Simulation summary

LiLa2AsO6 (space group C2/m) was studied in DFT (r2SCAN), where its formation energy per atom equals -2.85 eV per atom.

Within DFT-PBE, orthorhombic MnFeAlB2 (space group No. 38) is found to have a formation energy per atom of -0.43 eV per atom.